(11-20)-oriented MgHf2Ni4Al surface (space group P-3m1), film thickness 10.3 Å by HSE06 (remark: doubtful: it includes the strain energy of another functional's geometry) → surface energy γ 1.90 J/m^2
ordered In0.25Ga0.75P0.75Sb0.25 (space group Pm), Pb atom occupying an In lattice site, 1 in every 4 substituted by PBEsol (remark: doubtful) → substitution energy E_sub 1.26 eV
ZrSnS3Se (space group Cm) by HSE06+D3(BJ) → near-Fermi-level density of states (DOS, window half-width ≈ 0.4 eV) 0.048 states/eV per atom
NaBC (space group P-6m2) by GAM → GH 110.7 GPa, Hill-averaged Young's modulus 260.9 GPa, elastic stiffness c11 492.1 GPa, elastic stiffness c12 63.77 GPa, elastic stiffness c13 -1.35 GPa, elastic stiffness c33 221.3 GPa
(100)-oriented Pt2Sn surface (space group I4/mmm), film thickness 9.8 Å by HSEsol → work function φ 4.93 eV
(110)-oriented Ca2AuBi surface (space group Fm-3m), film thickness 5.3 Å by HSE06 (remark: doubtful: it includes the strain energy of another functional's geometry) → surface energy γ 0.56 J/m^2
(100)-oriented BaFeSi3 surface (space group I4mm), film thickness 10.6 Å by PBEsol → surface energy γ 0.92 J/m^2
(010)-oriented TiNi2CuAl2 surface (space group Amm2), film thickness 4.2 Å by PBEsol → work function φ 4.66 eV
(001)-oriented Nb3Ru surface (space group Cmcm), film thickness 4.5 Å by HSE06 (remark: doubtful: it includes the strain energy of another functional's geometry) → surface energy γ 2.58 J/m^2
ScAlN2 (space group R3m) by HSE06 → computed max. energy gap near EF 3.928 eV, computed HOMO-LUMO energy gap ΔEHL 3.928 eV
(100)-oriented Mg2Rh2Al surface (space group P4/mbm), film thickness 9.4 Å by r2SCAN+rVV10 → work function φ 3.76 eV
ordered Hf3Nb3Sn0.5Si1.5 (space group R-3) by MACE-MPA-0 (machine-learned potential) → elastic stiffness c44 80.86 GPa, highest Γ-point phonon frequency of the simulation cell 246.4 cm⁻¹, enthalpy of mixing ΔH_mix from the R-3 end members Hf3Nb3Si2 and Hf3Nb3Sn2 10.58 meV atom⁻¹, isotropic Poisson ratio (VRH) 0.293, longitudinal wave speed cL in a polycrystal 4.892 km/s, transverse wave speed cT in a polycrystalline solid 2.645 km/s